DFT results

WMoN2 (P4/mmm) was studied in SevenNet-l3i5 (machine-learned potential), where its softest optical mode frequency at q = 0 (negative if unstable) equals -342.3 cm^-1.
YGaAl2N4 (P-42m) was studied in PET-OMAD-S (machine-learned potential), where its K0 equals 163 GPa.
NiPtCo6Fe6 (P4mm) (+0.5% equibiaxial strain in (100)) was studied in EAM (force field), where its mean atomic volume equals 11.5 Å³/atom.
A two-dimensional (2D) nanosheet of Cl was studied in MS2, where its calculated band gap equals 0.00 eV.